Calculated properties

According to GW (G0W0@r2SCAN), C10H2F4O2S [P-1] has a calculated smallest direct gap of 5.649 eV. According to vdW-DF2, InTi4NiSe8 [F-43m] (on the lattice of InCr4NiSe8) has a density of states within about 0.4 eV of the Fermi level of 0.712 states/eV per atom, a spin polarisation near the Fermi level of 54.79 % and a largest spin moment on one atom of 0.638 μB. According to r2SCAN, BaGe3Te4 [Pm] (+1.5% biaxial strain in (100), no Poisson relaxation) has a calculated smallest direct gap of 0.771 eV. According to r2SCAN, PtBaTeS6 [P312] has a density of 4.536 g/cm³, a mean distance to the nearest neighbour of 2.471 Å, a lattice constant a of 6.292 Å, a lattice constant c of 6.966 Å and a mean distance from the S site to its 2 nearest neighbours of 2.423 Å. According to r2SCAN, intermetallic Nb4Al [Fmmm] (uniaxial strain ∥ [001]: -1.5%) has a volume of 17 Å³ per atom. At the PBEsol+DMFT level, SnPdTe3Se [P3m1] (+1.5% biaxial strain in the (0001) plane) shows a largest lasting moment of a d shell in the paramagnet of 0.020 μB, a largest instantaneous moment of a d shell of 0.862 μB and a mass enhancement of the quasiparticles of 1.010. At the HSE06 level, intermetallic ZrCdAl2 [P4/mmm] shows an elastic constant C13 of 54.11 GPa, an elastic constant C33 of 191.7 GPa, an elastic constant C44 of 67.19 GPa, a Poisson's ratio (Hill average) of 0.220, a longitudinal speed of sound in a polycrystal of 5.809 km/s and a transverse speed of sound in a polycrystal of 3.482 km/s. According to BLYP, SrNaSbCl6 [P312] has a bulk modulus of 22 GPa. At the vdW-DF2 level, MgTl2FCl3 [Immm] shows a volume of 26 Å³ per atom. According to MVS, the cadmium phosphide CdP2 [Pna2_1] (under biaxial strain of -1% in the (100) plane) has a hole mass (harmonic mean over directions) of 0.580 m_e. At the PBEsol level, Lu4Sb2BiAs [R3m] (R3m configuration, 30% heteroatomic pairs) shows a formation energy of -1.1 eV per atom. At the HLE16 level, C10H12O8 [P-1] shows a calculated smallest direct gap of 3.296 eV. At the PBEsol+SOC level, intermetallic MnCoZn2 [I4/mmm] (under an applied pressure of 3 GPa) shows a density of states within about 0.2 eV of the Fermi level of 0.506 states/eV per atom, a largest spin moment on one atom of 3.260 μB and a largest orbital moment on one atom, in size of 0.069 μB. At the LAK level, Mo3NbCN3 [P3m1] (under biaxial strain of +1.6% in the (0001) plane) shows a density of states within about 0.2 eV of the Fermi level of 0.322 states/eV per atom. According to PBEsol, the manganese nitride Mn2N [P-31m] has an elastic constant C13 of 170.3 GPa, an elastic constant C33 of 383.5 GPa, an elastic constant C44 of 137.0 GPa, a largest spin moment on one atom of 1.654 μB, a Poisson's ratio (Hill average) of 0.288 and a longitudinal speed of sound in a polycrystal of 7.090 km/s. Experiment gives Mn2N (ξ-Fe2N type, Pbcn) an ordered moment of 1.4 μB (for Mn, 230 K, neutron diffraction). At the HSE12s level, intermetallic TiIr2Ga [I4/mmm] (uniaxial strain ∥ [001]: -2%) shows a volume of 14 Å³ per atom.